| Compound | Case | Theory | Remark | Result |
|---|---|---|---|---|
| clean tungsten (110) surface | reaction MoO2Cl2 → MoO2Cl2* (between the inhibitors) at a full inhibitor layer of pyridine (bound by pyridine → C5H4N* + ½ H2; 4.7 per nm²), less one molecule per cell,, in-plane cell area 1.48 nm² | rev-vdW-DF2//r²SCAN+rVV10 | not checked against measurements; the inhibitors move aside, over an unknown barrier | reaction energy (from the separated reactants to the adsorbed products) -3.25 eV |
| (100) HfF₄ with one additional HfF₄ unit | reaction Hf* + 4 F* + 2 PMe3(g) → HfF4(PMe3)2(g) at the added Hf atom (originally bonded to 6 F), 1.52 nm² slab cell | rev-vdW-DF2//r²SCAN+rVV10 | not checked against measurements | overall reaction energy per atom removed -0.12 eV |
| InGaZnO₄ (amorphous) | O atom (bonded to 2 In and 2 Zn; 3.55 Å from the defect) at interstitial H (charge -1; as a hydroxyl; nearest metals Ga at 2.2 Å, Ga at 2.5 Å, Ga at 2.7 Å, Zn at 2.8 Å and In at 3.0 Å) | HSE06 on r²SCAN geometries | such values missed their lab check; a learned potential made the glass; metals trap two of the electrons, and in HSE06 such forms are almost never as stable as charge +1; includes a lasting rearrangement of the glass | quadrupole coupling C_Q of ¹⁷O 1.77 MHz |
| B4-type AlN with 25% of its cation sites occupied by La, columnar dopant ordering along the c axis | σ = 0, Al₃₆La₁₂N₄₈ supercell, monodomain | PBEsol | not checked against measurements | piezoelectric constant e33 0.93 C/m²; piezoelectric constant e31 -0.44 C/m²; piezoelectric constant e15 -0.55 C/m²; piezoelectric constant e31,f of a clamped film -0.69 C/m² |
| anion dissociation (GaF(OH)₂⁻ → Ga(OH)₂ + F⁻, gas phase) | - | ωB97M-V//ωB97X-D3(BJ) | not checked against measurements | dissociation energy at 0 K 2.91 eV |
| gaseous Ta(NtBu)Br2 | name: dibromo(tert-butylimido)tantalum | binary-encounter-Bethe (BEB) theory on Hartree-Fock orbitals with an ωB97M-V threshold | not checked against measurements; Hartree-Fock's electronic state may differ from DFT's | peak total electron-impact ionization cross section 24.1 Å²; electron energy at the peak of the ionization cross section 70 eV |
| gaseous InMe2(GeH3) | name: (germyl)dimethylindium | binary-encounter-Bethe (BEB) theory on Hartree-Fock orbitals with an ωB97M-V threshold | not checked against measurements | electron-impact ionization rate coefficient (Maxwellian electrons, kT = 2 eV) 5.6e-16 m³/s; electron-impact ionization rate coefficient (Maxwellian electrons, kT = 3 eV) 4e-15 m³/s; electron-impact ionization rate coefficient (Maxwellian electrons, kT = 5 eV) 2.4e-14 m³/s; electron-impact ionization rate coefficient (Maxwellian electrons, kT = 10 eV) 1.1e-13 m³/s |
| a Si dangling bond (backed by three O) with Al in place of the Si near the interface of SiO2 on Si(001) | 3.1 Å into the amorphous SiO2 from interface 1 | HISS | one site in one model; shallow levels aren't counted | stable charge across the gap of Si 0.00 e |
| missing O atom with S added, near the boundary of amorphous SiO₂ on amorphous InGaZnO₄ | 1.2 Å into the a-InGaZnO₄ from interface 2 | HSE06 | one site in one model; includes a wider rearrangement of the stack; a lower structure may be missing; not checked against measurements | passivation reaction energy (negative if exothermic) exchanging atoms with orthorhombic S8 (Fermi level at mid-gap of amorphous InGaZnO4) -0.24 eV; passivation reaction energy (negative if exothermic) from H2S, releasing H2 (Fermi level at mid-gap of amorphous InGaZnO4) 0.18 eV |
| β-Ga₂O₃ (space group C2/m) doped with 3.2×10²¹ cm⁻³ Sc (8.33% substitution on the Ga sublattice) | charge-neutral periodic doping, site bonded to 6 oxygen atoms, cell fixed to the undoped r2SCAN lattice, no spin-orbit interaction | TASK on r²SCAN geometries | not checked against measurements | mean energy of the Sc d level in the conduction band (above the valence band edge) 6.64 eV; bottom of the Sc d level in the conduction band (above the valence band edge) 6.34 eV; top of the Sc d level in the conduction band (above the valence band edge) 7.03 eV; filling of the Sc d level in the conduction band 0.0 %; share on Sc of the Sc d level in the conduction band 80 % |
| OH-terminated amorphous SiO₂ (4.1 OH nm⁻²) | reaction O-H* + SnCl4 → O-SnCl3* + HCl, A = 1.45 nm², P = 10 Pa | transition-state theory on rev-vdW-DF2//r²SCAN+rVV10 | this method missed its lab check on sticking probabilities; a lower path may exist; one patch of a glass that a learned potential made; the slab has a lower form | log10 of the net rate per site in s⁻¹, ignoring competing reactions (150 °C) -1.6; log10 of the net rate per site in s⁻¹, ignoring competing reactions (250 °C) -1.4; log10 of the net rate per site in s⁻¹, ignoring competing reactions (350 °C) -1.2; log10 of the net rate per site in s⁻¹, ignoring competing reactions (450 °C) -1.1 |
| surface reaction Hf(NH₂)I(ads) → Hf(HI)(NH)(ads) on HfN(100) with Hf/N termination | - | r²SCAN+rVV10//rev-vdW-DF2 | this method puts whole depositions too far uphill; the program warned about an electronic state | reaction energy (each species adsorbed separately) 2.41 eV |
| Cl-terminated Ge(111) | reaction H2(g) + Cl* → H* + HCl(g) (exchange with a surface group; the two bonds swap partners) at a surface Ge atom, in-plane supercell area 1.25 nm² | RPBE//r²SCAN+rVV10 | not checked against measurements | adsorption energy before reaction (negative if bound) 0.01 eV; reaction energy (from the separated reactants to the separated products) 0.26 eV; reaction energy (from the separated reactants to the adsorbed products, before desorption) 0.29 eV; desorption energy of the gaseous product -0.03 eV |
| otherwise H-covered Si0.5Ge0.5(001)-2×1, strained to the lattice of Si (−2.0%) | reaction SiH2Cl2(g) → SiH2Cl* + Cl* (dissociative adsorption) at the two atoms of one dimer (bare Si and bare Si), 2.36 nm² cell | HSE06-D3(BJ)//r²SCAN+rVV10 | r2SCAN+rVV10 missed its lab check on barriers; one random arrangement of the alloy | activation barrier (from the adsorbed state) 0.04 eV; transition-state energy (relative to the separated reactants) -0.50 eV; reverse barrier 2.06 eV; overall barrier (largest rise from any state to a later one) 0.04 eV |
| the first transition state in the aqueous cleavage of the Si-O bond of Si(NH2)(OH)2-OSiH3 (a cluster model of silicon oxynitride) by acid hydrolysis with H3O⁺ | 3 further explicit waters, etchant at 1 mol/L, associative path; at this point: Si-O forms | B3LYP-D4/C-PCM | - | Si-O distance (bond to the leaving group) 1.623 Å; magnitude of the imaginary frequency 135 cm-1; Si-O distance (forming bond) 2.336 Å; angle between the forming bond and the bond to the leaving group 83 degrees |
| N on O's site in amorphous In-Ga-Zn oxide (In:Ga:Zn = 3:2:1) | at an O site originally bonded to Ga at 1.84 Å, In at 2.08 Å, In at 2.11 Å | HSE06 | a learned potential made the glass; not checked against measurements, and a related check on crystals missed; one site in one model | reaction energy of filling the O vacancy (negative if favourable) (from ½N2, charge 0 when empty and -1 when filled, Fermi level at the conduction band minimum) 0.96 eV; reaction energy of filling the O vacancy (negative if favourable) (from ½N2, charge +2 when empty and -1 when filled, Fermi level at the conduction band minimum) 1.59 eV |
| one Sb atom on a free-standing graphene membrane from which one C atom has been removed | - | r²SCAN+rVV10 | this method missed its lab check | binding energy (at its deepest site, against the free atom, positive if bound) 5.05 eV; energy relative to the free atom (at the transition state for passing through) 0.70 eV; energy relative to bulk Sb (at its deepest site) -2.26 eV; energy relative to bulk Sb (at the transition state for passing through) 3.49 eV; energy relative to an adatom on the pristine sheet (at its deepest site) -4.88 eV; energy relative to an adatom on the pristine sheet (at the transition state for passing through) 0.87 eV |
| silicon (Si) | H interstitial next to a substitutional C impurity, charge +1, C3v symmetry, local vibrational mode: the 2nd highest of 4, a bend or wag of H across its bond to C, 2-fold degenerate | r²SCAN | - | share of the mode's kinetic energy (on the defect's H) 0.85; share of the mode's kinetic energy (on the defect's C) 0.12 |
| *SiCl₃N(CH₃)₂ → *N(CH₃)₂ + *SiCl₃ on the Si-terminated (110) facet of Mo₅Si₃ | - | r²SCAN+rVV10//rev-vdW-DF2 | not checked against measurements | reaction energy (each species adsorbed separately) -1.23 eV |
| gas-phase dissociation GeMe3(Me-amd) → GeMe2(Me-amd) + CH3 | Me-amd: N,N'-dimethylacetamidinato | ωB97M-V//ωB97X-D3(BJ) | not checked against measurements | bond dissociation energy at 0 K 3.41 eV |
| H_i defect in amorphous In-Zn oxide, cation ratio In:Zn = 5:1 | electron chemical potential at the CBM, ½H₂ as the reservoir | HSE06 | a learned potential made the glass; the activation energy is too high, to judge by measurements | standard deviation over samples of the lowest formation energy plus long-range migration barrier (charge +1) 0.11 eV |
| hydroxyl-covered β-Ga₂O₃(010) surface bearing 5.8 terminal and 5.8 bridging OH groups nm⁻² | reaction (O)2GaEt* + H2O → (O)2Ga(OH)* + C2H6 (co-reactant's ligand exchange; following O-H* + GaEt3 → O-GaEt2* + C2H6 and then O-H* + O-GaEt2* → (O)2GaEt* + C2H6; the grafted Ga is bonded to two O and two OH of the surface), in-plane supercell area 1.37 nm² | RPBE//r²SCAN+rVV10 | r2SCAN+rVV10 missed its lab check on barriers; a higher saddle may lie on the way; the barrier may be largely the molecule's release from another site | activation barrier (from the adsorbed state) 1.52 eV; transition-state energy (relative to the separated reactants) 1.14 eV; reverse barrier (from the adsorbed products) 1.26 eV |
| V_Zr center (V = vanadium) in free-standing monolayer ZrS₂ (1T polytype) | - | dielectric-dependent range-separated hybrid r²SCAN | such values missed their lab check | transition level above valence band (+2/0) 0.53 eV; transition level below conduction band (+2/0) 2.32 eV; transition level relative to the vacuum level (+2/0) -6.97 eV |
| indium phosphide (InP) | interstitial P, charge-state-specific ground-state geometry | DD-r²SCAN | - | relaxation volume (charge -1, Fermi level at the valence band top) 23.5 Å³; relaxation volume (charge -1, Fermi level at the conduction band bottom) 9.5 Å³; slope of the formation energy with tensile biaxial strain in the (001) plane (charge -1, Fermi level at the valence band top, minimum over orientations) -164 meV/%; slope of the formation energy with tensile biaxial strain in the (001) plane (charge -1, Fermi level at the valence band top, maximum over orientations) -24 meV/%; slope of the formation energy with tensile strain under uniaxial stress along [110] (charge -1, Fermi level at the valence band top, minimum over orientations) -81 meV/%; slope of the formation energy with tensile strain under uniaxial stress along [110] (charge -1, Fermi level at the valence band top, maximum over orientations) -12 meV/% |